We ran PBEsol on RbCd₄P₂As (space group R3̄m) and found that its frequency of the lowest Γ-point optical mode (negative values denote imaginary frequencies) is 35.34 cm⁻¹.
We ran r2SCAN on Cs2MgC2O6 (space group R-3m) and found that its frequency of the lowest Γ-point optical mode (negative values denote imaginary frequencies) is 54.59 cm⁻¹.
We ran MACE-MPA-0 (machine-learned potential) on Sr₂PdPtAs₂ (strontium palladium platinum arsenide) (space group Pc) and found that its frequency of the lowest Γ-point optical mode (negative values denote imaginary frequencies) is 55.88 cm⁻¹.
We ran HSE06 on Fe₃PdC (iron palladium carbide) (space group Pm3̄m) and found that its frequency of the lowest Γ-point optical mode (negative values denote imaginary frequencies) is 129.4 cm⁻¹.
We ran PET-MAD-S 1.6 (machine-learned potential) on MgAg₂GeSe₄ (space group I4̄) (-0.8% uniaxial deformation along [100]) and found that its frequency of the lowest Γ-point optical mode (negative values denote imaginary frequencies) is 21.82 cm⁻¹.
When ruthenium monosilicide (space group Pnma) is calculated with HSE06, the frequency of the lowest Γ-point optical mode (negative values denote imaginary frequencies) is 124.6 cm⁻¹.
We ran PBEsol on Cu2HgBrCl2I (space group P1) (+1.6% biaxial strain in the (001) plane, other dimensions held) and found that its frequency of the lowest Γ-point optical mode (negative values denote imaginary frequencies) is 30.06 cm⁻¹.
When ZrTa (space group P4/nmm) is calculated with SOGGA, the frequency of the lowest Γ-point optical mode (negative values denote imaginary frequencies) is 104.7 cm⁻¹.